| Crystal | Space group | Case | Method | Remark | Result |
|---|---|---|---|---|---|
| (201)-oriented TiO2 surface | C2/m | on: cation | r2SCAN meta-GGA | with the H2O split | E_ads(H2O) on a metal or metalloid ion -1.03 eV; E_ads(H2O) − E_ads(NH3) on a metal or metalloid ion -0.01 eV |
| (010)-oriented V3O7 surface | I2_12_12_1 | on: cation | r2SCAN+U | - | E_ads(H2O) on a metal or metalloid ion -1.40 eV; E_ads(NH3) on a metal or metalloid ion -1.64 eV |
| Ti7O13 | P-1 | (103) surface | r2SCAN+U | - | E_ads(H2O) on a metal or metalloid ion -1.62 eV; E_ads(NH3) on a metal or metalloid ion -1.66 eV; E_ads(H2O) − E_ads(NH3) on a metal or metalloid ion 0.04 eV |